First-principles data

Compound; System; Functional; Mean nearest-neighbor separation [Å]; Thickness t measured between outermost atomic centres [Å]; Average interlayer spacing [Å]
4H-tin disulfide; 2D sheet, 4-layer; PBE+D3(BJ); 2.580; 20.50; 5.846